Computed values

[RPBE ΔSCF on r2SCAN+rVV10 geometries] TiN(111), with a full layer of NH in the places of the next N, Si atom (in C4H13N2Si; bonded to H and 2 N, and to N of the surface) of the adsorbed product of the step N-H* + SiH(NMe2)3 → N-SiH(NMe2)2* + HNMe2, coverage 1.08 per nm² (remark: its lab check passed, but had no case like this; an idealized termination; the product may have lower forms; the hole is probably overscreened in this small cell): Si 2p3/2 core-level binding energy (CLBE, Fermi-level reference, aligned to one measured peak) = 101.43 eV
[transition-state theory on HSE06-D3(BJ)//r2SCAN+rVV10] (101) surface of α-cristobalite SiO₂ with 4.9 Q³ silanols per nm², reaction O-Al(OMe)2* + H2O → O-Al(OH)(OMe)* + MeOH (co-reactant's ligand exchange; following O-H* + Al(OMe)3 → O-Al(OMe)2* + MeOH; the grafted Al is bonded to one O and one OH of the surface), computational cell spanning 1.63 nm^2 (remark: r2SCAN+rVV10 missed its lab check on barriers; the products lie above the transition state): base-10 logarithm of the forward reaction rate constant (s⁻¹) from the adsorbed complex at 100 °C = 8.2, base-10 logarithm of the forward reaction rate constant (s⁻¹) from the adsorbed complex at 200 °C = 9.0, base-10 logarithm of the forward reaction rate constant (s⁻¹) from the adsorbed complex at 300 °C = 9.5, base-10 logarithm of the forward reaction rate constant (s⁻¹) from the adsorbed complex at 400 °C = 9.8
[HSE06 ΔSCF] m-HfO₂(001) on a-SiO₂, Hf atom (bonded to 6 O at 1.90 to 2.24 Å and 1 H at 1.94 Å; bonded to the added H; 1.6 Å into the monoclinic HfO2 from the interface) at interstitial H (charge -1; 0.4 Å into the monoclinic HfO2 from the interface) in a stack (remark: atoms' shifts narrowly missed their lab check; one small model of the interface; the frozen core made Hf's shifts 21% too large in test molecules): Hf 4f core-level shift (CLS) referenced to the mean binding energy within the m-HfO₂ in the absence of the defect = -1.15 eV
[ωB97M-V/SMD//B3LYP-D4] first intermediate in the aqueous oxidation of the Si-Si bond of Si(OH)3-SiH2BH3⁻ (a cluster model of boron-doped silicon) by peracetic acid, 3 further explicit waters, etchant at 1 mol/L, multistep oxidation; at this point: adduct: WBI of the Si–Si bond to the leaving group = 0.84, partial charge on the central Si from IAO population analysis = 1.46 e, q_IAO(leaving Si) = 0.27 e
[r2SCAN ΔSCF on r2SCAN+rVV10 geometries] hydroxylated rutile SnO₂(110), 4.7 OH_t and 4.7 OH_b per nm², In atom (in C2H6In; bonded to 2 C, and to 2 O of the surface) of the adsorbed product of the step O-H* + InMe3 → O-InMe2* + CH4, surface coverage 0.78 nm⁻² (remark: not checked against measurements; the product may have lower forms): ΔCEBE(In 3d5/2) relative to In bonded to 3 C in gas-phase InMe3 = -0.63 eV, initial-state In 3d5/2 CLS referenced to In bonded to 3 C in InMe3 vapor = 0.44 eV, core-hole screening contribution to the In 3d5/2 BE shift, referenced to In bonded to 3 C in gaseous TMI = -1.07 eV
[r2SCAN ΔSCF on r2SCAN+rVV10 geometries] bare monoclinic HfO2(001), Mo atom (bonded to 6 F, and to O of the surface) of intact adsorbed MoF6, coverage 0.95 per nm² (remark: its lab check passed, but had no case like this; the surface is metastable, as it has a lower form; partly dissociated, with a bond stretched by over 18%; its calibration, in a metal, may not carry over; at best metastable, as a reacted form is lower; a bond of the surface opens; less sure, as electrons probably drifted into a level that the hole pulls down; functionals disagree widely; less sure for a transition metal in a compound): Mo 3d5/2 BE (vs. E_vac of the adsorbate-free surface, one-point calibration to experiment) = 240.24 eV
[DD-PBE0 on HSE06 geometries] diamond cubic Si, complex formed by substitutional Au and substitutional Sn, charge +1, spin 1, about C3v symmetry, nucleus: Si with 4 Si at 2.34 to 2.36 Å, 3.91 Å from the atom with the most spin, mean of 6 alike (remark: the ground state is unsure; the isotropic part lacks core polarization): ²⁹Si isotropic hyperfine coupling constant = -2.83 MHz, A_dip(²⁹Si) (A∥ = A_iso + 2A_dip) = -1.97 MHz
[PBEsol] OH/4H-SiC(0001) (1 ML, Si on-top sites), band of the Si-O stretch of OH bonded to Si (the lower in wavenumber of 2 such; 11 modes per cell), slab model with a cell area of 1.0 nm² (remark: not checked against measurements; an idealized termination): infrared intensity per cell for polarization perpendicular to the surface = 0.0 km/mol